Calculated properties

DFT-r2SCAN run on AuCu3Al2 (space group I41/amd), (001) surface, 5.7 Å film finished: mean nearest-neighbor separation = 2.643 angstrom, slab thickness d between the centres of the outermost atoms = 3.876 angstrom, shortest nearest-neighbor distance = 2.643 angstrom
DFT-r2SCAN run on MoRhP(010) surface (space group Pnma, #62), thickness t = 7.8 Å finished: mean nearest-neighbor separation = 2.353 angstrom, slab thickness d between the centres of the outermost atoms = 5.845 angstrom, shortest nearest-neighbor distance = 2.338 angstrom
DFT-PBEsol run on Ta₂VC₂, film with its surfaces parallel to the (112̄0) planes, film thickness ~9 Å, plane indexed on the ordered lattice, Nb replacing the outermost Ta atoms finished: mean nearest-neighbor separation = 2.052 angstrom, thickness t measured between outermost atomic centres = 7.636 angstrom, substituent–host NN distance in the slab = 2.018 angstrom
DFT-r2SCAN run on Ti₅V₃C₂N₂(010) surface (space group Cm, #8), thickness t = 10.2 Å finished: mean nearest-neighbor separation = 2.019 angstrom, slab thickness d between the centres of the outermost atoms = 9.616 angstrom, shortest nearest-neighbor distance = 1.972 angstrom
DFT-r2SCAN run on Cr₃CAs(110) surface (space group Cmcm, #63), thickness t = 8.4 Å (remark: not the ground state; doubtful) finished: mean nearest-neighbor separation = 2.047 angstrom, slab thickness d between the centres of the outermost atoms = 8.193 angstrom, shortest nearest-neighbor distance = 1.877 angstrom
DFT-r2SCAN run on Ta₃C₂(0001) surface (space group R3̄c, #167), thickness t = 9.9 Å finished: mean nearest-neighbor separation = 2.109 angstrom, slab thickness d between the centres of the outermost atoms = 9.289 angstrom, shortest nearest-neighbor distance = 2.040 angstrom
DFT-r2SCAN run on Ta7Nb (space group I4/mmm), (100) surface, 11.6 Å film finished: mean nearest-neighbor separation = 2.784 angstrom, slab thickness d between the centres of the outermost atoms = 9.191 angstrom, shortest nearest-neighbor distance = 2.747 angstrom
DFT-r2SCAN run on Sc₂TeSe(112̄0) surface (space group P6̄m2, #187), thickness t = 3.9 Å finished: mean nearest-neighbor separation = 2.694 angstrom, slab thickness d between the centres of the outermost atoms = 3.033 angstrom, shortest nearest-neighbor distance = 2.636 angstrom
DFT-r2SCAN run on Ti₄NbRu₅(110) surface (space group P4/mmm, #123), thickness t = 6.5 Å finished: mean nearest-neighbor separation = 2.608 angstrom, slab thickness d between the centres of the outermost atoms = 4.604 angstrom, shortest nearest-neighbor distance = 2.540 angstrom
DFT-r2SCAN run on Mg₄Sc₅Rh(101) surface (space group P4/mmm, #123), thickness t = 9.6 Å finished: mean nearest-neighbor separation = 2.929 angstrom, slab thickness d between the centres of the outermost atoms = 9.488 angstrom, shortest nearest-neighbor distance = 2.552 angstrom
DFT-PBEsol run on CoTi2Se4 (space group C2/m), (001) surface, 10.7 Å film finished: mean nearest-neighbor separation = 2.393 angstrom, slab thickness d between the centres of the outermost atoms = 10.02 angstrom, shortest nearest-neighbor distance = 2.336 angstrom
DFT-HSE06 run on barium zincate(100) surface (space group Pna2₁, #33), thickness t = 12.6 Å finished: mean nearest-neighbor separation = 2.058 angstrom, slab thickness d between the centres of the outermost atoms = 12.27 angstrom, shortest nearest-neighbor distance = 1.876 angstrom
DFT-PBEsol run on Co5GaAl4 (space group P4/mmm), (110) surface, 8.0 Å film finished: mean nearest-neighbor separation = 2.409 angstrom, slab thickness d between the centres of the outermost atoms = 6.459 angstrom, shortest nearest-neighbor distance = 2.363 angstrom
DFT-HSE06 run on Ga2O3 (space group Pbcn), (100) surface, 3.7 Å film finished: mean nearest-neighbor separation = 1.892 angstrom, slab thickness d between the centres of the outermost atoms = 2.323 angstrom, shortest nearest-neighbor distance = 1.887 angstrom
DFT-r2SCAN run on HfMoSb₄(010) surface (space group Cm, #8), thickness t = 9.0 Å finished: mean nearest-neighbor separation = 2.798 angstrom, slab thickness d between the centres of the outermost atoms = 7.775 angstrom, shortest nearest-neighbor distance = 2.660 angstrom
DFT-r2SCAN run on HfPdIn(101̄0) surface (space group P6̄2m, #189), thickness t = 13.1 Å finished: mean nearest-neighbor separation = 2.739 angstrom, slab thickness d between the centres of the outermost atoms = 11.23 angstrom, shortest nearest-neighbor distance = 2.696 angstrom